Computed values

compound  symmetry  case  method  remark  result
TaCl3Br  Immm  neutral vacancy on the chlorine sublattice (1-fold site), 30-atom cell  vdW-DF-C09  -  net spin magnetisation per cell 0.992 Bohr magnetons; maximum local spin moment 0.393 Bohr magnetons
V2MoAu  P4/mmm  neutral V-on-Au antisite, 32-atom cell, from the pure elements  DFT (PBEsol)  -  ΔEf 0.1 eV
hexagonal Ni3In  -  vanadium at the indium position, 25% V  TASK  doubtful: the average over energy may be far from the value at the Fermi level itself, and can even change the other way  near-Fermi-level density of states (DOS, window half-width ≈ 0.4 eV) 0.965 states/eV per atom
B2 VRu  -  chromium at the vanadium position, 25% Cr  DFT (LDA)  -  near-Fermi-level density of states (DOS, window half-width ≈ 0.4 eV) 1.393 states/eV per atom; electron spin polarization in an energy window around EF 21.04 %; net spin magnetisation per cell 2.956 Bohr magnetons; maximum local spin moment 2.047 Bohr magnetons